At the PBEsol level, Sb_2 cluster on the clean Ti-terminated TiN(111) surface (minimum-energy configuration found, non-reacted with the surface) (remark: the same calculation in r2SCAN+rVV10 missed its lab check; the slab's magnetism may be an artefact) shows an E_b = [n E_adatom/slab − E_cluster/slab − (n − 1) E_slab]/n of 0.03 eV, a dissociation energy for loss of one atom as an isolated adatom of 0.07 eV and an average energy per atom needed to remove all atoms of the cluster from the surface to vacuum as free atoms of 5.07 eV.